Simulation summary

corundum-type gallium oxide, point defect $\mathrm{Mn_{Ga}}$, best-case growth conditions for incorporation, μ_Mn = -2.46 eV and μ_Ga = -2.29 eV with the elemental standard states as zero; r2SCAN with HSE06 band edges (remark: the defect may not keep this charge in a larger cell; an unsure finite-size correction; not checked against measurements); E$_{f}$(q = +4, E$_{F}$ = E$_{VBM}$) -2.79 eV
cubic perovskite strontium titanate, point defect $\mathrm{Mo_{Ti}}$, best-case growth conditions for incorporation, μ_Mo = -0.19 eV and μ_Ti = -4.26 eV with the elemental standard states as zero; r2SCAN with HSE06 band edges + a polaron self-interaction correction (remark: not checked against measurements); E$_{f}$(q = +1, E$_{F}$ = E$_{VBM}$) -2.78 eV
diamond-cubic Ge [Fd-3m], Au on Ge's site, in the growth that favours it most, with chemical potentials relative to the elements of 0 eV for Au and 0 eV for Ge; r2SCAN with HSE06 band edges (remark: an unsure finite-size correction; not checked against measurements); E$_{f}$(q = +1, E$_{F}$ = E$_{VBM}$) 1.17 eV; E$_{f}$(q = 0, E$_{F}$ = E$_{VBM}$) 1.26 eV; E$_{f}$(q = -1, E$_{F}$ = E$_{VBM}$) 1.62 eV; formation energy with the Fermi level at midgap 1.24 eV
ScAl7N8 [Cm], Zn on Al's site, an ordered alloy, on the 2a site with 4 N neighbours at a mean 1.91 Å, in the growth that favours it most, with chemical potentials relative to the elements of 0 eV for Zn and -2.23 eV for Al; r2SCAN with HSE06 band edges + a polaron self-interaction correction (remark: the host itself is unstable; the chemical potentials are unsure; not checked against measurements); E$_{f}$(q = 0, E$_{F}$ = E$_{VBM}$) 2.29 eV
γ-indium monoselenide [R3m], point defect $\mathrm{S_{Se}}$, Wyckoff 3a site with 3 In neighbours, mean distance 2.65 Å, under the most favourable growth conditions, Δμ_S = -1.41 eV and Δμ_Se = -1.31 eV relative to the elemental phases; r2SCAN+rVV10 with HSE06 band edges (remark: not checked against measurements); E$_{f}$(q = 0, E$_{F}$ = E$_{VBM}$) 0.05 eV; formation energy with the Fermi level at midgap 0.05 eV
sinoite (disilicon dinitride oxide), point defect $\mathrm{Cu_{i}}$, under the most favourable growth conditions for the dopant, Δμ_Cu = 0 eV relative to the elemental phase; r2SCAN with HSE06 band edges (remark: a lower state may be missing; not checked against measurements); E$_{f}$(q = +1, E$_{F}$ = E$_{VBM}$) -0.65 eV; E$_{f}$(q = 0, E$_{F}$ = E$_{VBM}$) 4.28 eV; E$_{f}$(q = -1, E$_{F}$ = E$_{VBM}$) 8.71 eV; formation energy with the Fermi level at midgap 2.66 eV
tetragonal lead titanate, point defect $\mathrm{F_{i}}$, under the most favourable growth conditions for the dopant, Δμ_F = -3.05 eV relative to the elemental phase; r2SCAN with HSE06 band edges (remark: a lower state may be missing; the guest may have taken a host atom's site; not checked against measurements); E$_{f}$(q = +1, E$_{F}$ = E$_{VBM}$) 1.86 eV
ferroelectric LiNbO3 [R3c], Si on O's site, in the growth that favours it most, with chemical potentials relative to the elements of -1.95 eV for Si and -3.56 eV for O; r2SCAN with HSE06 band edges (remark: an unsure finite-size correction; not checked against measurements); E$_{f}$(q = +6, E$_{F}$ = E$_{VBM}$) -18.49 eV; formation energy with the Fermi level at midgap -3.40 eV
B4 zinc oxide, point defect $\mathrm{Re_{Zn}}$, best-case growth conditions for incorporation, μ_Re = 0 eV and μ_Zn = -0.82 eV with the elemental standard states as zero; r2SCAN with HSE06 band edges (remark: an unsure finite-size correction; not checked against measurements); E$_{f}$(q = +4, E$_{F}$ = E$_{VBM}$) -3.30 eV; E$_{f}$(q = +3, E$_{F}$ = E$_{VBM}$) -3.14 eV; formation energy with the Fermi level at midgap 0.68 eV
hafnium oxide (HfO$_{2}$) [Pca2$_{1}$], point defect $\mathrm{W_{i}}$, under the most favourable growth conditions for the dopant, Δμ_W = 0 eV relative to the elemental phase; r2SCAN with HSE06 band edges (remark: a lower state may be missing; an unsure finite-size correction; not checked against measurements); E$_{f}$(q = +6, E$_{F}$ = E$_{VBM}$) -8.38 eV; E$_{f}$(q = +5, E$_{F}$ = E$_{VBM}$) -6.95 eV; E$_{f}$(q = +4, E$_{F}$ = E$_{VBM}$) -4.96 eV
carbon (C) [Fd-3m], point defect $\mathrm{Mg_{C}}$, best-case growth conditions for incorporation, μ_Mg = -0.03 eV and μ_C = 0.12 eV with the elemental standard states as zero; r2SCAN with HSE06 band edges (remark: not converged with the cell's size; an unsure finite-size correction; not checked against measurements); E$_{f}$(q = -2, E$_{F}$ = E$_{VBM}$) 16.82 eV
2H-WS2 [P63/mmc], interstitial K, in the growth that favours it most, with chemical potentials relative to the elements of -1.25 eV for K; r2SCAN+rVV10 with HSE06 band edges + a hydrogenic model with r2SCAN's band mass (remark: a lower state may be missing; not converged with the cell's size; not checked against measurements); E$_{f}$(q = 0, E$_{F}$ = E$_{VBM}$) 3.14 eV
zircon-type ZrSiO$_{4}$, point defect $\mathrm{As_{O}}$, each chemical potential set to the energy per atom of the pure element; HSE06 (remark: an unsure finite-size correction; not checked against measurements); E$_{f}$(q = +5, E$_{F}$ = E$_{VBM}$) -4.50 eV
fluorite calcium fluoride, point defect $\mathrm{B_{Ca}}$, best-case growth conditions for incorporation, μ_B = 0 eV and μ_Ca = -4.27 eV with the elemental standard states as zero; r2SCAN with HSE06 band edges (remark: a lower state may be missing; the defect may not keep this charge in a larger cell; an unsure finite-size correction; not checked against measurements); E$_{f}$(q = -5, E$_{F}$ = E$_{VBM}$) 47.84 eV
2H-molybdenum disulfide [P6$_{3}$/mmc], point defect $\mathrm{Al_{i}}$, under the most favourable growth conditions for the dopant, Δμ_Al = -1.21 eV relative to the elemental phase; r2SCAN+rVV10 with HSE06 band edges (remark: a lower state may be missing; not checked against measurements); E$_{f}$(q = +3, E$_{F}$ = E$_{VBM}$) 1.08 eV; E$_{f}$(q = +2, E$_{F}$ = E$_{VBM}$) 1.23 eV; E$_{f}$(q = +1, E$_{F}$ = E$_{VBM}$) 1.69 eV; formation energy with the Fermi level at midgap 2.43 eV
anatase TiO2 [I41/amd], interstitial Na, in the growth that favours it most, with chemical potentials relative to the elements of -1.44 eV for Na; r2SCAN with HSE06 band edges + a hydrogenic model with r2SCAN's band mass (remark: a lower state may be missing; not checked against measurements); E$_{f}$(q = 0, E$_{F}$ = E$_{VBM}$) 1.66 eV
w-indium nitride, point defect $\mathrm{Mg_{i}}$, Mg chemical potential of -1.4 eV relative to its elemental reference; r2SCAN with HSE06 band edges (remark: an unsure finite-size correction; a lower state may be missing; not checked against measurements); E$_{f}$(q = +2, E$_{F}$ = E$_{VBM}$) -0.45 eV; formation energy with the Fermi level at midgap 0.23 eV
YAG (YAG), point defect $\mathrm{In_{Al}}$, Wyckoff 16a site with 6 O neighbours, mean distance 1.92 Å, under the most favourable growth conditions, Δμ_In = -2.98 eV and Δμ_Al = -6.85 eV relative to the elemental phases; r2SCAN with HSE06 band edges (remark: not checked against measurements); E$_{f}$(q = 0, E$_{F}$ = E$_{VBM}$) 0.42 eV; formation energy with the Fermi level at midgap 0.42 eV
alpha-quartz germanium dioxide, point defect $\mathrm{H_{i}}$, under the most favourable growth conditions for the dopant, Δμ_H = -0.71 eV relative to the elemental phase; r2SCAN with HSE06 band edges (remark: not checked against measurements); E$_{f}$(q = +1, E$_{F}$ = E$_{VBM}$) -2.61 eV; E$_{f}$(q = -1, E$_{F}$ = E$_{VBM}$) 7.19 eV; formation energy with the Fermi level at midgap 0.13 eV
alpha-alumina, point defect $\mathrm{W_{i}}$, under the most favourable growth conditions for the dopant, Δμ_W = 0 eV relative to the elemental phase; r2SCAN with HSE06 band edges (remark: a lower state may be missing; an unsure finite-size correction; the guest may have taken a host atom's site; not checked against measurements); E$_{f}$(q = +5, E$_{F}$ = E$_{VBM}$) -7.53 eV; E$_{f}$(q = +4, E$_{F}$ = E$_{VBM}$) -5.55 eV; E$_{f}$(q = +3, E$_{F}$ = E$_{VBM}$) -2.42 eV; formation energy with the Fermi level at midgap 9.75 eV
trigonal tellurium [P3$_{1}$21], point defect $\mathrm{Ta_{i}}$, under the most favourable growth conditions for the dopant, Δμ_Ta = -1.47 eV relative to the elemental phase; r2SCAN+rVV10 with HSE06 band edges (remark: an unsure finite-size correction; a lower state may be missing; not checked against measurements); E$_{f}$(q = +3, E$_{F}$ = E$_{VBM}$) 2.02 eV; E$_{f}$(q = +2, E$_{F}$ = E$_{VBM}$) 2.21 eV; E$_{f}$(q = +1, E$_{F}$ = E$_{VBM}$) 2.61 eV; E$_{f}$(q = 0, E$_{F}$ = E$_{VBM}$) 3.06 eV; E$_{f}$(q = -1, E$_{F}$ = E$_{VBM}$) 3.56 eV; formation energy with the Fermi level at midgap 2.82 eV
MgAl2O4 spinel [Fd-3m], Be on Al's site, in the growth that favours it most, with chemical potentials relative to the elements of -4.85 eV for Be and -6.77 eV for Al; r2SCAN with HSE06 band edges + a polaron self-interaction correction (remark: not checked against measurements); E$_{f}$(q = 0, E$_{F}$ = E$_{VBM}$) 2.59 eV
bixbyite indium oxide [Ia-3], point defect $\mathrm{Fe_{i}}$, under the most favourable growth conditions for the dopant, Δμ_Fe = 0 eV relative to the elemental phase; r2SCAN with HSE06 band edges (remark: a lower state may be missing; not checked against measurements); E$_{f}$(q = +2, E$_{F}$ = E$_{VBM}$) -2.95 eV
zinc-blende GaSb [F-43m], Er on Ga's site, in the growth that favours it most, with chemical potentials relative to the elements of -2.23 eV for Er and 0 eV for Ga; r2SCAN+rVV10 with HSE06 band edges (remark: an unsure finite-size correction; the guest's 4f shell is frozen; not checked against measurements); E$_{f}$(q = +2, E$_{F}$ = E$_{VBM}$) 2.90 eV; E$_{f}$(q = 0, E$_{F}$ = E$_{VBM}$) 2.21 eV; E$_{f}$(q = -1, E$_{F}$ = E$_{VBM}$) 3.34 eV; E$_{f}$(q = -2, E$_{F}$ = E$_{VBM}$) 4.73 eV; formation energy with the Fermi level at midgap 2.21 eV
2H-WSe2 [P63/mmc], S on Se's site, in the growth that favours it most, with chemical potentials relative to the elements of -0.45 eV for S and 0 eV for Se; r2SCAN+rVV10 with HSE06 band edges (remark: not checked against measurements); E$_{f}$(q = 0, E$_{F}$ = E$_{VBM}$) 0.01 eV; formation energy with the Fermi level at midgap 0.01 eV
wurtzite gallium nitride [P6$_{3}$mc], point defect $\mathrm{P_{i}}$, under the most favourable growth conditions for the dopant, Δμ_P = -0.78 eV relative to the elemental phase; r2SCAN with HSE06 band edges (remark: a lower state may be missing; the guest may have taken a host atom's site; an unsure finite-size correction; not checked against measurements); E$_{f}$(q = +5, E$_{F}$ = E$_{VBM}$) 0.48 eV
tetragonal perovskite barium titanate, point defect $\mathrm{Na_{i}}$, under the most favourable growth conditions for the dopant, Δμ_Na = 0 eV relative to the elemental phase; r2SCAN with HSE06 band edges (remark: the perfect host is probably unstable at 0 K; a lower state may be missing; not checked against measurements); E$_{f}$(q = +1, E$_{F}$ = E$_{VBM}$) -0.24 eV; formation energy with the Fermi level at midgap 1.41 eV
hexagonal lanthanum oxide, point defect $\mathrm{Ru_{La}}$, at chemical potentials of 0 eV (Ru) and 0 eV (La) with respect to the elemental reference phases; r2SCAN with HSE06 band edges (remark: not checked against measurements); E$_{f}$(q = +4, E$_{F}$ = E$_{VBM}$) 2.12 eV; E$_{f}$(q = +3, E$_{F}$ = E$_{VBM}$) 2.65 eV; E$_{f}$(q = +2, E$_{F}$ = E$_{VBM}$) 3.52 eV; E$_{f}$(q = +1, E$_{F}$ = E$_{VBM}$) 5.86 eV; E$_{f}$(q = 0, E$_{F}$ = E$_{VBM}$) 7.93 eV; E$_{f}$(q = -1, E$_{F}$ = E$_{VBM}$) 11.07 eV
rock-salt magnesium oxide, point defect $\mathrm{As_{O}}$, each chemical potential set to the energy per atom of the pure element; HSE06 (remark: not checked against measurements); E$_{f}$(q = -1, E$_{F}$ = E$_{VBM}$) 14.56 eV
wurtzite BeO [P63mc], La on Be's site, in the growth that favours it most, with chemical potentials relative to the elements of -0.43 eV for La and -0.12 eV for Be; r2SCAN with HSE06 band edges (remark: the defect may not keep this charge in a larger cell; an unsure finite-size correction; not checked against measurements); E$_{f}$(q = +2, E$_{F}$ = E$_{VBM}$) 2.13 eV
4H-silicon carbide, point defect $\mathrm{W_{i}}$, under the most favourable growth conditions for the dopant, Δμ_W = -0.15 eV relative to the elemental phase; r2SCAN with HSE06 band edges (remark: a lower state may be missing; not checked against measurements); E$_{f}$(q = +2, E$_{F}$ = E$_{VBM}$) 6.96 eV; E$_{f}$(q = +1, E$_{F}$ = E$_{VBM}$) 8.33 eV; E$_{f}$(q = 0, E$_{F}$ = E$_{VBM}$) 10.36 eV; E$_{f}$(q = -1, E$_{F}$ = E$_{VBM}$) 13.63 eV; E$_{f}$(q = -2, E$_{F}$ = E$_{VBM}$) 16.87 eV; formation energy with the Fermi level at midgap 9.90 eV
cubic boron phosphide, point defect $\mathrm{N_{i}}$, under the most favourable growth conditions for the dopant, Δμ_N = -1.78 eV relative to the elemental phase; r2SCAN with HSE06 band edges (remark: a lower state may be missing; not checked against measurements); E$_{f}$(q = +1, E$_{F}$ = E$_{VBM}$) 4.45 eV; E$_{f}$(q = 0, E$_{F}$ = E$_{VBM}$) 5.77 eV; E$_{f}$(q = -1, E$_{F}$ = E$_{VBM}$) 6.82 eV; formation energy with the Fermi level at midgap 5.43 eV